Relaxed structures from a DFT study of a Ga dangling bond (backed by three N) near the interface of SiO2 on the polar faces of Al0.25Ga0.75N

They can include metastable forms and reference structures, such as a clean host or a free molecule. Learned potentials proposed many of the starting structures, and made any amorphous part.

A reaction's end (Al20Ga59H8N75O74Si33), relaxed in r2SCAN:
269
Lattice="11.4786 0 0 -0.4415 11.4701 0 0.8757 -0.6175 24.9292" pbc="T T T"
N 2.28 8.837 0.449
N 8.475 7.173 0.493
N 4.605 11.057 0.586
N 9.383 4.153 0.686
N 6.221 4.889 0.748
N 3.275 5.714 0.724
N 0.14 6.444 0.705
N 5.403 7.927 0.689
N 1.014 3.391 0.849
N 10.735 9.561 0.844
N 7.765 10.32 0.841
N 1.86 0.412 0.864
N 10.355 1.129 0.93
N 7.205 1.899 0.867
N 4.113 2.693 0.952
Ga 10.273 7.71 1.233
Ga 4.075 9.296 1.218
Ga 6.773 0.08 1.349
Ga 3.726 0.844 1.306
Ga 11.135 4.697 1.338
Ga 8.01 5.403 1.254
Ga 1.901 7.029 1.268
Ga 7.2 8.512 1.308
Al 1.033 10.063 1.282
Ga 8.993 2.388 1.404
Ga 2.767 3.971 1.428
Al 5 6.17 1.379
Al 9.466 10.851 1.435
Al 0.575 1.653 1.458
Ga 5.89 3.166 1.5
N 8.015 5.449 3.243
N 10.256 7.722 3.212
N 4.088 9.226 3.223
N 1.084 9.983 3.2
N 6.756 0.087 3.301
N 3.709 0.854 3.283
N 0.609 1.644 3.322
N 8.954 2.404 3.348
N 11.151 4.69 3.285
N 4.988 6.218 3.281
N 1.955 7.013 3.257
N 7.14 8.484 3.258
N 9.425 10.793 3.309
N 5.891 3.205 3.413
N 2.79 3.997 3.362
Ga 1.933 0.327 3.875
Ga 10.305 1.123 3.926
Ga 4.103 2.652 3.945
Ga 1.013 3.436 3.946
Ga 9.371 4.209 3.921
Al 6.3 4.975 3.922
Al 3.244 5.748 3.909
Ga 0.146 6.483 3.871
Ga 8.496 7.223 3.892
Al 5.405 7.988 3.867
Al 2.364 8.761 3.883
Ga 10.764 9.502 3.862
Ga 7.643 10.274 3.917
Ga 4.555 11.021 3.918
Ga 7.19 1.872 3.968
N 1.924 0.339 5.821
N 6.305 4.973 5.82
N 3.214 5.757 5.814
N 0.169 6.455 5.847
N 8.505 7.248 5.847
N 5.396 8.028 5.782
N 2.387 8.74 5.812
N 10.758 9.515 5.811
N 10.298 1.112 5.86
N 7.17 1.839 5.905
N 4.097 2.649 5.887
N 0.977 3.446 5.88
N 9.42 4.215 5.867
N 7.604 10.311 5.876
N 4.58 11.009 5.887
Al 11.16 4.702 6.442
Al 1.909 6.985 6.421
Ga 9.413 10.781 6.448
Al 6.746 0.088 6.488
Ga 3.682 0.842 6.483
Ga 0.598 1.617 6.462
Ga 8.961 2.398 6.453
Ga 5.878 3.186 6.494
Ga 2.766 3.959 6.457
Ga 8.061 5.465 6.514
Ga 4.993 6.248 6.505
Ga 10.286 7.746 6.457
Ga 7.157 8.508 6.497
Al 4.123 9.257 6.456
Ga 1.04 10.033 6.457
N 11.154 4.678 8.324
N 1.913 6.962 8.326
N 6.742 0.107 8.386
N 3.657 0.89 8.442
N 0.631 1.568 8.401
N 8.957 2.384 8.374
N 2.796 3.918 8.398
N 10.261 7.775 8.406
N 4.161 9.235 8.373
N 1.052 10.096 8.425
N 9.422 10.767 8.385
N 5.846 3.226 8.453
N 8.016 5.446 8.467
N 5.043 6.246 8.505
N 7.116 8.482 8.464
Ga 0.1 6.467 8.938
Ga 2.363 8.761 8.923
Ga 10.293 1.103 8.972
Ga 7.191 1.907 9.032
Al 4.101 2.674 8.959
Ga 0.995 3.389 8.994
Ga 9.392 4.165 9.012
Ga 3.256 5.688 9.032
Ga 7.643 10.283 9.005
Ga 4.543 11.046 9.041
Al 1.941 0.372 9.052
Al 6.306 4.95 9.139
Ga 8.499 7.241 9.101
Ga 10.762 9.54 9.077
Al 5.405 8.01 9.156
N 4.072 2.728 10.811
N 10.287 1.122 10.875
N 0.943 3.31 10.919
N 9.406 4.099 10.925
N 0.135 6.489 10.866
N 2.344 8.684 10.86
N 7.681 10.29 10.923
N 1.977 0.394 11.003
N 7.239 1.911 10.984
N 3.186 5.717 11.039
N 8.523 7.243 11.041
N 4.513 11.028 11.034
N 6.31 4.929 11.099
N 10.813 9.579 11.08
Al 1.856 6.954 11.198
N 5.326 8.076 11.15
Ga 6.78 0.109 11.535
Ga 11.167 4.673 11.484
Ga 9.423 10.837 11.54
Ga 3.782 1.001 11.552
Al 0.54 1.551 11.565
Al 9.006 2.362 11.561
Ga 5.817 3.085 11.608
Ga 2.702 3.881 11.56
Ga 1.164 10.056 11.582
Ga 8.153 5.411 11.666
Ga 10.311 7.745 11.742
Ga 7.205 8.538 11.682
Al 3.926 9.334 11.669
Ga 4.973 6.21 11.809
O 5.086 2 13.064
O 2.667 9.752 13.107
O 11.679 0.921 13.162
O 11.438 5.066 13.249
O 6.938 -0.099 13.302
O 9.293 2.121 13.256
O 2.368 3.542 13.307
H 10.542 7.83 13.254
O 8.759 5.285 13.363
H 1.503 3.956 13.478
O 7.535 8.885 13.451
O 5.022 5.965 13.623
O 9.078 11.02 13.749
Si 10.279 1.067 13.967
Si 7.502 10.376 14.046
Si 10.133 5.218 14.192
O 3.377 7.715 14.534
H 2.039 0.581 14.59
Si 5.295 2.287 14.674
O 6.5 3.406 14.739
Si 3.031 9.28 14.672
O 4.386 10.099 14.908
H 2.65 0.619 15.013
Si 4.19 6.361 14.951
O 10.187 3.976 15.216
O 10.183 6.528 15.182
O 3.902 2.768 15.298
O 3.02 5.289 15.291
O 10.643 1.443 15.495
O 5.723 1.021 15.575
O 6.935 10.42 15.571
O 1.185 3.223 15.678
Si 2.73 3.763 15.778
O 1.927 9.451 15.837
O 7.829 5.591 15.879
Si 5.404 10.914 15.865
Si 11.106 2.934 16.016
Si 7.188 4.081 16.052
O 5.113 6.621 16.301
Si 9.021 6.664 16.287
O 8.703 8.261 16.501
O 10.969 9.66 16.662
O 8.178 3.012 16.753
O 5.964 4.29 17.099
Si 1.009 9.362 17.183
O 2.919 3.814 17.376
Si 9.516 9.392 17.352
O 4.905 10.558 17.353
O 10.663 3.051 17.582
Si 5.624 5.781 17.631
O 8.652 10.744 17.625
O 9.515 6.181 17.753
O 1.082 7.911 17.942
Si 9.109 2.966 18.088
O 1.498 10.512 18.241
O 6.953 6.281 18.472
Si 3.152 4.618 18.724
O 4.405 5.656 18.673
Si 5.404 -0.467 18.908
O 8.913 1.587 18.885
Si 8.46 5.784 18.922
O 9.9 8.902 18.853
Si 8.509 0.035 18.959
O 1.859 5.539 19.036
O 4.526 0.884 19.116
O 8.62 4.171 19.074
O 6.935 -0.084 19.161
Si 1.4 7.059 19.313
Si 1.727 -0.364 19.752
O 3.467 3.44 19.777
O 4.484 9.72 19.799
O 2.124 1.195 19.924
O 2.609 7.837 20.047
Si 3.613 1.861 20.055
Si 9.989 9.836 20.186
O 11.232 10.859 20.167
O 8.914 6.507 20.29
O 11.589 6.876 20.3
O 8.696 10.784 20.27
Si 3.294 9.127 20.735
O 2.194 10.31 20.826
Si 10.196 7.125 21.07
O 10.072 8.72 21.333
O 4.333 1.89 21.5
O 5.782 -0.262 22.079
O 3.652 8.679 22.264
Si 5.238 1.153 22.59
O 10.099 6.454 22.576
O 5.333 4.173 23.239
O 1.551 7.31 23.236
O 6.149 8.631 23.16
O 11.47 4.269 23.286
O 2.739 4.697 23.346
O 6.436 1.927 23.372
O 10.183 1.91 23.382
O 8.766 4.098 23.381
O 7.388 6.249 23.4
O 1.537 0.881 23.495
O 4.67 6.601 23.539
Ga 6.006 10.369 23.523
O 8.192 -0.564 23.565
O 8.729 8.327 23.564
Si 2.687 8.383 23.554
O 10.328 10.348 23.618
O 4.12 0.642 23.732
Ga 7.005 3.709 23.727
Ga 1.176 5.572 23.676
Si 8.945 6.741 23.68
O 1.978 9.86 23.674
Si 10.194 3.456 23.796
Si 4.19 5.069 23.849
Si 6.139 7.23 23.839
Ga 11.27 0.59 23.878
Si 2.703 -0.058 24.031
Si 8.853 9.855 23.996
H 8.042 1.253 24.77
H 1.92 2.763 24.753
H 11.557 9.037 24.752
H 5.081 2.12 24.867

A reaction's end (Al20Ga59H8N75O74Si33), relaxed in HSE06:
269
Lattice="11.4786 0 0 -0.4415 11.4701 0 0.8757 -0.6175 24.9292" pbc="T T T"
N 2.266 8.835 0.441
N 8.46 7.182 0.495
N 4.583 11.053 0.583
N 9.361 4.155 0.677
N 6.204 4.889 0.737
N 3.259 5.713 0.707
N 0.123 6.442 0.693
N 5.391 7.923 0.679
N 0.993 3.389 0.841
N 10.717 9.558 0.836
N 7.74 10.312 0.836
N 1.837 0.407 0.865
N 10.329 1.135 0.929
N 7.18 1.899 0.863
N 4.09 2.691 0.952
Ga 7.989 5.405 1.243
Ga 10.256 7.708 1.224
Ga 4.057 9.289 1.206
Ga 6.751 0.08 1.34
Ga 3.702 0.842 1.302
Ga 11.113 4.694 1.324
Ga 1.884 7.026 1.252
Ga 7.178 8.506 1.303
Al 1.012 10.058 1.272
Ga 8.964 2.392 1.395
Ga 2.745 3.972 1.414
Al 4.98 6.167 1.367
Al 9.444 10.851 1.418
Al 0.551 1.652 1.452
Ga 5.866 3.167 1.492
N 7.981 5.443 3.228
N 1.924 7.005 3.239
N 10.223 7.713 3.199
N 7.105 8.479 3.245
N 4.056 9.219 3.204
N 1.051 9.975 3.189
N 6.719 0.086 3.287
N 3.675 0.85 3.274
N 0.577 1.642 3.313
N 8.915 2.404 3.336
N 2.757 3.995 3.346
N 11.118 4.686 3.268
N 4.956 6.211 3.266
N 9.389 10.789 3.291
N 5.856 3.202 3.401
Ga 10.726 9.495 3.836
Ga 1.899 0.322 3.859
Ga 10.266 1.122 3.898
Ga 4.069 2.652 3.931
Ga 0.981 3.438 3.929
Ga 9.339 4.206 3.906
Al 6.266 4.968 3.912
Al 3.211 5.742 3.896
Ga 0.115 6.475 3.853
Ga 8.457 7.214 3.872
Al 5.369 7.98 3.852
Al 2.334 8.75 3.863
Ga 7.601 10.27 3.893
Ga 4.519 11.013 3.899
Ga 7.151 1.869 3.957
N 1.873 0.331 5.806
N 10.246 1.111 5.829
N 6.26 4.96 5.807
N 3.174 5.743 5.799
N 0.128 6.443 5.824
N 8.453 7.233 5.819
N 5.349 8.016 5.763
N 2.344 8.726 5.789
N 10.701 9.502 5.783
N 7.546 10.302 5.846
N 7.119 1.834 5.892
N 4.051 2.642 5.867
N 0.94 3.445 5.859
N 9.379 4.21 5.85
N 4.529 10.998 5.86
Ga 0.542 1.623 6.422
Ga 8.911 2.396 6.429
Al 11.12 4.691 6.429
Al 1.869 6.969 6.398
Ga 10.233 7.723 6.413
Al 4.08 9.248 6.432
Ga 0.988 10.013 6.409
Ga 9.351 10.78 6.396
Al 6.688 0.08 6.465
Ga 3.641 0.836 6.456
Ga 5.823 3.179 6.491
Ga 2.727 3.947 6.453
Ga 8.013 5.453 6.497
Ga 4.948 6.237 6.49
Ga 7.11 8.497 6.468
N 8.898 2.385 8.346
N 11.112 4.662 8.313
N 1.867 6.944 8.301
N 4.108 9.224 8.347
N 9.332 10.769 8.327
N 6.661 0.099 8.359
N 3.596 0.875 8.405
N 0.555 1.584 8.359
N 2.756 3.903 8.396
N 7.961 5.425 8.447
N 10.19 7.734 8.353
N 7.065 8.467 8.428
N 0.973 10.061 8.377
N 5.782 3.214 8.451
N 4.993 6.232 8.482
Al 1.861 0.364 8.929
Ga 10.22 1.095 8.916
Ga 11.532 6.457 8.907
Ga 2.319 8.739 8.876
Ga 7.133 1.894 9.003
Al 4.043 2.645 8.985
Ga 0.965 3.391 8.994
Ga 9.344 4.158 9
Ga 3.212 5.676 9.031
Ga 10.641 9.509 8.959
Ga 7.555 10.276 8.963
Ga 4.467 11.033 9.043
Al 6.253 4.94 9.134
Ga 8.432 7.216 9.077
Al 5.357 7.995 9.126
N 1.82 0.352 10.826
N 10.202 1.102 10.825
N 4.008 2.647 10.842
N 11.565 6.487 10.824
N 2.265 8.7 10.832
N 7.196 1.896 10.938
N 0.929 3.307 10.938
N 9.37 4.099 10.916
N 10.643 9.539 10.946
N 7.573 10.289 10.876
N 3.14 5.726 11.023
N 8.455 7.218 11.018
N 4.41 11.005 11.035
N 6.26 4.926 11.097
N 5.291 8.055 11.092
Al 1.799 6.954 11.194
Ga 0.962 10.026 11.198
Al 0.45 1.539 11.417
Ga 6.675 0.116 11.516
Ga 3.578 0.912 11.54
Al 8.949 2.359 11.522
Ga 11.139 4.671 11.489
Ga 9.307 10.822 11.464
Ga 5.776 3.074 11.577
Ga 2.686 3.876 11.647
Ga 7.147 8.533 11.646
Ga 8.112 5.396 11.687
Ga 10.239 7.718 11.692
Al 3.897 9.269 11.69
Ga 4.927 6.222 11.798
O 11.739 0.993 13.087
O 5.365 2.194 13.148
O 9.333 2.159 13.208
H 2.711 3.824 13.178
O 11.419 5.174 13.209
H 10.498 7.876 13.199
O 3.023 9.261 13.234
O 6.938 -0.079 13.272
O 2.863 0.913 13.373
O 8.752 5.295 13.389
O 7.555 8.927 13.395
H 1.872 0.884 13.455
O 5.005 6.216 13.634
O 9.104 11.065 13.649
Si 10.317 1.101 13.893
H 3.199 1.572 14.023
Si 7.523 10.412 13.992
Si 10.15 5.26 14.187
Si 5.445 2.379 14.733
Si 3.207 9.219 14.849
O 6.506 3.579 14.979
Si 4.351 6.333 15.1
O 4.391 10.275 15.079
O 3.873 2.664 15.171
O 10.314 4.01 15.206
O 3.18 5.197 15.237
O 10.204 6.555 15.196
O 3.598 7.736 15.283
O 10.741 1.463 15.408
O 7.025 10.479 15.536
O 5.883 1.133 15.651
O 1.319 3.193 15.654
Si 2.839 3.742 15.835
O 1.91 9.55 15.793
Si 5.528 11.016 15.93
Si 11.216 2.936 15.966
O 7.973 5.532 16.066
Si 7.337 4.039 16.277
O 5.363 6.303 16.396
Si 9.124 6.665 16.377
O 8.742 8.245 16.587
O 10.97 9.694 16.708
O 8.378 2.922 16.797
Si 1.038 9.415 17.16
O 3.135 3.81 17.398
Si 9.537 9.393 17.423
O 6.243 4.135 17.473
O 5.164 10.665 17.453
O 10.85 2.998 17.552
O 8.633 10.712 17.73
Si 5.82 5.655 17.826
O 9.69 6.222 17.829
O 1.137 7.974 17.948
Si 9.32 2.913 18.126
O 1.53 10.569 18.212
O 7.128 6.245 18.63
Si 3.255 4.637 18.765
O 4.551 5.614 18.811
O 1.966 5.592 18.937
O 9.955 8.897 18.91
Si 5.531 -0.382 19.004
O 9.139 1.558 18.964
Si 8.659 5.757 18.993
Si 8.597 0.048 19.077
O 8.864 4.147 19.086
O 4.584 0.93 19.164
Si 1.503 7.101 19.287
O 7.028 0.071 19.357
Si 1.775 -0.351 19.732
O 3.442 3.456 19.831
O 4.585 9.777 19.841
O 2.163 1.204 19.93
O 2.743 7.856 19.993
Si 3.637 1.88 20.091
Si 10.075 9.826 20.237
O 11.289 10.874 20.169
O 11.747 6.879 20.342
O 9.1 6.458 20.369
O 8.771 10.751 20.367
Si 3.373 9.15 20.725
O 2.246 10.304 20.782
Si 10.359 7.122 21.132
O 10.231 8.715 21.377
O 4.332 1.917 21.541
O 5.768 -0.242 22.112
O 3.662 8.694 22.265
Si 5.227 1.167 22.625
O 10.195 6.483 22.651
O 5.343 4.205 23.216
O 1.571 7.303 23.227
O 6.159 8.631 23.161
O 11.478 4.247 23.291
O 2.742 4.709 23.33
O 6.415 1.946 23.405
O 10.166 1.915 23.378
O 8.765 4.11 23.37
O 7.41 6.263 23.392
O 1.519 0.875 23.506
O 4.674 6.612 23.534
O 8.735 8.336 23.538
Si 2.691 8.386 23.546
Ga 5.994 10.363 23.533
O 8.176 -0.563 23.578
O 10.308 10.356 23.646
O 4.099 0.649 23.749
Ga 7.003 3.727 23.721
Ga 1.173 5.568 23.668
Si 8.965 6.756 23.682
O 1.978 9.861 23.667
Si 10.186 3.459 23.79
Si 4.19 5.081 23.833
Si 6.148 7.229 23.832
Ga 11.252 0.599 23.878
Si 2.686 -0.06 24.037
Si 8.835 9.855 24
H 1.895 2.749 24.747
H 11.54 9.04 24.746
H 8.013 1.254 24.768
H 5.066 2.116 24.871

A reaction's end (Al20Ga59H8N75O74Si33), relaxed in HSE06:
269
Lattice="11.4786 0 0 -0.4415 11.4701 0 0.8757 -0.6175 24.9292" pbc="T T T"
N 2.287 8.843 0.446
N 8.479 7.193 0.495
N 4.614 11.064 0.576
N 9.386 4.165 0.672
N 6.228 4.901 0.737
N 3.289 5.724 0.704
N 0.148 6.448 0.695
N 5.414 7.941 0.675
N 1.022 3.398 0.841
N 10.737 9.564 0.839
N 7.767 10.331 0.833
N 1.858 0.41 0.884
N 10.356 1.144 0.924
N 7.205 1.912 0.86
N 4.12 2.703 0.951
Ga 8.015 5.416 1.242
Ga 10.28 7.714 1.225
Ga 4.084 9.305 1.204
Ga 6.777 0.092 1.338
Ga 3.734 0.852 1.292
Ga 11.139 4.701 1.322
Ga 1.911 7.032 1.253
Ga 7.203 8.525 1.302
Al 1.034 10.061 1.278
Ga 8.992 2.401 1.392
Ga 2.776 3.982 1.411
Al 5.009 6.183 1.366
Al 9.47 10.861 1.419
Al 0.576 1.662 1.453
Ga 5.895 3.179 1.496
N 8.015 5.454 3.227
N 1.96 7.011 3.239
N 10.255 7.72 3.199
N 7.141 8.493 3.244
N 4.095 9.23 3.203
N 1.085 9.978 3.19
N 6.757 0.096 3.285
N 3.717 0.861 3.268
N 0.61 1.654 3.312
N 8.949 2.414 3.333
N 2.796 4.005 3.344
N 11.15 4.694 3.265
N 4.994 6.225 3.268
N 9.422 10.799 3.289
N 5.893 3.213 3.406
Ga 1.94 0.331 3.841
Ga 0.15 6.482 3.849
Ga 10.757 9.503 3.834
Ga 10.3 1.131 3.895
Ga 4.106 2.661 3.932
Ga 1.018 3.451 3.922
Ga 9.373 4.217 3.905
Al 6.304 4.979 3.913
Al 3.251 5.75 3.896
Ga 8.489 7.226 3.875
Al 5.409 7.995 3.855
Al 2.375 8.756 3.858
Ga 7.637 10.282 3.899
Ga 4.56 11.025 3.9
Ga 7.188 1.876 3.959
N 1.927 0.337 5.782
N 10.29 1.122 5.822
N 0.985 3.46 5.85
N 9.42 4.222 5.85
N 6.308 4.971 5.81
N 3.224 5.749 5.802
N 0.171 6.448 5.82
N 8.49 7.246 5.824
N 5.403 8.029 5.768
N 2.399 8.73 5.78
N 10.74 9.51 5.777
N 7.163 1.837 5.894
N 4.096 2.653 5.874
N 7.594 10.316 5.853
N 4.583 11.009 5.861
Ga 3.689 0.838 6.449
Ga 0.597 1.629 6.39
Ga 8.954 2.405 6.428
Al 11.162 4.696 6.427
Al 1.912 6.976 6.385
Ga 10.275 7.729 6.406
Al 4.134 9.261 6.434
Ga 1.036 10.019 6.379
Ga 9.398 10.795 6.407
Al 6.739 0.086 6.487
Ga 5.877 3.187 6.488
Ga 2.767 3.954 6.452
Ga 8.06 5.466 6.506
Ga 5.002 6.253 6.485
Ga 7.161 8.52 6.49
N 0.635 1.587 8.307
N 8.945 2.395 8.339
N 11.155 4.656 8.315
N 1.914 6.946 8.289
N 10.239 7.729 8.341
N 4.173 9.24 8.349
N 1.034 10.057 8.324
N 9.401 10.793 8.338
N 6.724 0.1 8.39
N 3.654 0.879 8.396
N 5.846 3.223 8.45
N 2.799 3.911 8.411
N 8.011 5.442 8.461
N 5.053 6.253 8.485
N 7.127 8.501 8.458
Ga 2.376 8.752 8.841
Al 1.909 0.351 8.909
Ga 10.316 1.138 8.906
Al 4.11 2.644 8.941
Ga 0.097 6.454 8.898
Ga 10.716 9.507 8.924
Ga 7.197 1.895 9.025
Ga 0.984 3.359 8.988
Ga 9.384 4.156 9.008
Ga 3.271 5.703 8.987
Ga 7.642 10.306 9.03
Al 6.303 4.951 9.138
Ga 8.484 7.238 9.092
Al 5.42 8.02 9.144
Ga 4.521 11.05 9.075
N 1.886 0.28 10.771
N 10.369 1.215 10.776
N 4.08 2.673 10.806
N 0.141 6.474 10.822
N 2.347 8.676 10.779
N 9.412 4.095 10.931
N 10.74 9.501 10.88
N 7.261 1.897 10.966
N 0.967 3.283 10.959
N 3.199 5.724 11.019
N 8.501 7.242 11.036
N 7.729 10.347 10.966
N 6.305 4.935 11.109
N 5.356 8.08 11.116
N 4.456 11.038 11.076
Al 1.853 6.96 11.156
Ga 1.046 9.984 11.205
Ga 2.721 3.874 11.331
Ga 9.559 10.924 11.406
Al 9.046 2.326 11.537
Ga 11.177 4.665 11.47
Ga 6.756 0.121 11.594
Ga 3.581 0.958 11.572
Ga 5.846 3.072 11.583
Al 0.645 1.414 11.682
Ga 8.162 5.41 11.67
Ga 10.297 7.737 11.674
Ga 7.232 8.589 11.715
Al 3.933 9.284 11.681
Ga 4.998 6.249 11.816
O 2.227 1.605 12.837
O 11.238 0.224 12.914
O 5.264 2.157 13.102
O 9.299 1.94 13.221
H 2.001 4.356 13.25
O 11.488 5.112 13.215
H 10.556 7.877 13.186
O 2.929 9.224 13.173
H 2.756 4.247 13.314
O 6.848 -0.119 13.357
O 8.808 5.298 13.362
O 7.429 8.9 13.505
O 4.919 6.134 13.655
H 2.376 1.817 13.764
Si 10.147 0.822 14.017
Si 10.191 5.23 14.171
Si 7.308 10.344 14.217
O 8.799 11.013 14.438
Si 5.349 2.422 14.686
Si 3.083 9.27 14.796
O 6.504 3.555 14.87
O 3.937 10.614 14.996
O 3.834 2.915 15.07
O 10.277 3.946 15.148
Si 4.364 6.427 15.144
O 10.245 6.505 15.196
O 10.991 1.45 15.25
O 3.841 7.94 15.252
O 3.095 5.406 15.4
O 1.318 3.348 15.643
O 6.518 10.29 15.64
O 5.722 1.214 15.685
O 1.769 9.362 15.747
Si 5.589 -0.378 15.94
Si 11.244 2.921 15.897
Si 2.829 3.882 15.888
O 7.964 5.491 16.002
Si 7.316 4.002 16.189
Si 9.111 6.615 16.331
O 5.369 6.324 16.433
O 8.683 8.183 16.502
O 8.35 2.876 16.705
O 10.906 9.64 16.683
Si 0.958 9.357 17.15
Si 9.457 9.341 17.342
O 3.145 3.773 17.441
O 6.217 4.096 17.383
O 4.681 10.727 17.433
O 10.823 2.909 17.471
O 8.557 10.665 17.597
Si 5.814 5.599 17.825
O 9.669 6.186 17.79
Si 9.288 2.846 18.035
O 1.077 7.946 17.981
O 1.459 10.542 18.171
O 7.127 6.164 18.626
Si 3.231 4.608 18.808
O 4.564 5.533 18.84
O 9.827 8.841 18.842
Si 8.495 -0.01 18.937
O 9.062 1.492 18.86
O 1.948 5.577 18.929
Si 5.366 -0.368 18.975
O 8.864 4.076 19.011
Si 8.663 5.688 18.959
O 6.917 0 19.116
O 4.533 0.989 19.266
Si 1.479 7.076 19.302
Si 1.673 -0.399 19.701
O 3.314 3.445 19.904
O 4.497 9.804 19.864
O 2.078 1.147 19.958
O 2.741 7.804 19.998
O 11.169 10.832 20.084
Si 3.525 1.873 20.173
Si 9.95 9.784 20.155
O 8.634 10.7 20.25
O 9.11 6.356 20.348
O 11.734 6.872 20.366
Si 3.302 9.131 20.726
O 2.108 10.219 20.756
Si 10.321 7.096 21.114
O 10.117 8.689 21.311
O 4.205 1.913 21.633
O 5.795 -0.198 22.085
O 3.639 8.715 22.266
Si 5.208 1.177 22.636
O 10.182 6.492 22.645
O 6.159 8.651 23.148
O 5.372 4.248 23.194
O 1.575 7.308 23.237
O 11.49 4.263 23.281
O 2.764 4.718 23.333
O 10.199 1.923 23.373
O 6.392 1.972 23.406
O 8.778 4.106 23.367
O 7.418 6.279 23.392
O 1.555 0.882 23.514
O 4.679 6.64 23.539
O 8.738 8.351 23.549
Ga 6.014 10.388 23.508
O 8.198 -0.547 23.567
Si 2.694 8.389 23.56
O 10.331 10.364 23.627
Ga 7.015 3.744 23.721
Ga 1.192 5.571 23.67
Si 8.971 6.773 23.688
O 1.968 9.857 23.693
O 4.14 0.592 23.787
Si 10.204 3.466 23.785
Si 4.212 5.101 23.83
Si 6.159 7.251 23.828
Ga 11.281 0.604 23.874
Si 8.857 9.873 23.997
Si 2.701 -0.069 24.059
H 1.925 2.757 24.747
H 11.564 9.046 24.749
H 8.04 1.267 24.766
H 5.113 2.131 24.87
